1. a Ge vacancy near the interface of SiO2 on relaxed Si0.25Ge0.75(001), 4.7 Å into the Si0.25Ge0.75 from interface 2, at a site bonded to 3 Ge + 1 Si: HSE06 (remark: one site in one model; one charge is only metastable; includes a wider rearrangement of the stack; not converged with the cell's size; this method missed its lab check) ε(-3/-4) − E_VBM, Si0.25Ge0.75 1.18 eV, CTL (-3/-4) depth below the Si0.25Ge0.75 CBM -0.35 eV, thermodynamic charge-state transition energy (-3/-4) measured from the valence band top of amorphous SiO2 5.55 eV, (-3/-4) charge transition level below the CBM of amorphous SiO2 1.92 eV